Simulation summary

r²SCAN+rVV10 run on trigonal SrLaCu2Sb2 in #164 finished: plasma energy ħω_p = 2.43 eV, rms electron group velocity at EF = 3.82 ×10⁵ m/s, product of resistivity and mean free path = 33.6 ×10⁻¹⁶ Ω m², smallest principal plasma frequency = 1.00 eV, ħω_p (max) = 2.89 eV, ρλ product along the best axis = 24.2 ×10⁻¹⁶ Ω m²
HSE06 hybrid DFT run on monoclinic MnIrO4 in #14 finished: calculated energy band gap = 0.96 eV
r²SCAN+rVV10 run on tetragonal BaSbTe2F in #129 finished: size of the Sb NMR quadrupolar coupling CQ = 121 MHz, highest NQR transition frequency for Sb = 36.2 MHz, EFG Vzz (F) = 0.39 ×10²¹ V/m², η of the EFG at F = 0.00
r²SCAN+U run on tetragonal samarium chromate(V) in #98 finished: depth of the other spin channel's band edge below the valence band maximum = 2.15 eV, energy separation between the spin-up and spin-down conduction band minima = 0.64 eV
r²SCAN+rVV10 run on monoclinic C12H10CuN6S2 in #15 finished: E above hull = 204 meV per atom, E_coh = 4.99 eV atom⁻¹, ρ_calc = 1.83 g cm⁻³
r²SCAN+rVV10 run on tetragonal Ga2BiSb in #122 finished: mean Bader effective charge QB of Ga = 0.32 e, mean Bader effective charge QB of Bi = -0.28 e, mean Bader effective charge QB of Sb = -0.36 e
r²SCAN+rVV10 run on C3H14F5N in P-1 finished: E above hull = 66 meV per atom, E_coh = 3.71 eV atom⁻¹, ρ_calc = 1.41 g cm⁻³
HSE06 hybrid DFT run on monoclinic Tl2Ba2S3 in #12 finished: calculated smallest direct gap = 2.13 eV, calculated band gap with SOC = 1.79 eV, calculated min. direct gap (incl. SOC) = 1.97 eV